Ni diffusion along the Σ9 (221)[1-10] STGB in fcc Cu | PBEsol (remark: the same calculation in r2SCAN missed its lab check) | total activation energy for diffusion along [1-10]: 1.16 eV | total activation energy for diffusion along [11-4]: 1.16 eV | activation energy in the easiest direction minus the bulk value: -1.22 eV | ΔQ + E_seg for the direction of lowest activation energy, with ΔQ = Qgb − Q_bulk: -1.21 eV
a-InZnO (In:Zn = 1:1), O atom (bonded to 1 In and 3 Zn; 2.95 Å from the defect) at interstitial H (charge -1; as a hydroxyl; nearest metals Zn at 2.4 Å, Zn at 2.4 Å, Zn at 2.5 Å, In at 2.7 Å and In at 3.0 Å) | LAK on r2SCAN geometries (remark: such values missed their lab check; a learned potential made the glass; it may ionize in a larger cell; metals trap two of the electrons, and in HSE06 such forms are almost never as stable as charge +1) | NQCC C_Q for ¹⁷O: 2.78 MHz
an isolated pair of neutral H and Cr atoms, lowest electronic state found, relative to the separate atoms | scalar-relativistic PBE0 (remark: not checked against measurements) | two-body interaction energy at 1.2 Å separation: -0.141 eV | two-body interaction energy at 1.3 Å separation: -1.119 eV
initially bare Ag(100), after adsorbing 6.0 Br per nm², reaction Br(g) → Br(surface), 1.33 nm² cell | RPBE//r2SCAN+rVV10 (remark: r2SCAN+rVV10 missed its lab check) | mean ΔE_rxn from zero up to this coverage: -2.31 eV
InN (space group P63mc), prismatic stacking fault on (11-20), with a shift of 1/2[1-101], repeated every 30 Å | HSE06 on r2SCAN geometries (remark: not checked against measurements) | calculated Eg without the fault: 0.675 eV
ion-pair production in the gas phase (e + SiH2(NCO) → SiH(NCO)⁺ + H⁻ + e) | B2GP-PLYP-D3(BJ)//ωB97X-D3(BJ) (remark: not checked against measurements) | reaction threshold energy from thermochemistry at 0 K: 10.71 eV
HfSiO4 (space group I41/amd), vacancy of Si, charge -1, spin 1/2, about C1 symmetry, nucleus: Hf with 8 O at 2.08 to 2.26 Å, 3.08 Å from the atom with the most spin | r2SCAN on HSE06 geometries (remark: the isotropic part lacks core polarization) | isotropic component of the ¹⁷⁷Hf hyperfine tensor: -5.81 MHz | ¹⁷⁷Hf dipolar HFC A_dip (A∥ = A_iso + 2A_dip): 0.52 MHz
aqueous-phase Si–N bond rupture by the OH⁻ ion at a corner Si(OH)-NH linkage (silicon nitride modelled as a Si4(NH)6 cage with H on its other corners), plus 3 explicit H2O, etchant conc. 1 M, proceeding associatively | ωB97M-V/SMD//B3LYP-D4 (remark: this method missed its lab check; ωB97M-V's Si-N barriers are far below those from measured etch rates) | ΔG‡ component at 25 °C from the electronic energy in vacuum: 51.4 kJ mol⁻¹ | continuum solvation contribution to the Gibbs energy of activation at 25 °C: 9.8 kJ mol⁻¹ | ZPE correction to the activation free energy at 25 °C: -3.4 kJ mol⁻¹ | thermal enthalpy contribution to the Gibbs free energy of activation at 25 °C: -1.2 kJ mol⁻¹ | entropy correction (-TΔS) to the Gibbs activation energy at 25 °C: 2.5 kJ mol⁻¹